DFT results

a rock-salt ScSb(001) slab (14.7-Å-thick slab) was studied in PET-MAD-S 1.6 (machine-learned potential), where its surface formation energy equals 0.59 J/m2. Within PET-OMat-S (machine-learned potential), a cubic Na<sub>3</sub>Bi(110) slab (5.4-Å-thick slab) is found to have a surface formation energy of 0.25 J/m2. Within PET-OMat-S (machine-learned potential), the (110) surface of L10 MnGa in P4/mmm (15.3 Å film) is found to have a surface formation energy of 1.30 J/m2. Within GGA-PBEsol, the (010) surface of WTa2CN2 in Amm2 (d_slab = 18.4 Å) (remark: doubtful: it includes the strain energy of another functional's geometry) is found to have a surface formation energy of 3.52 J/m2.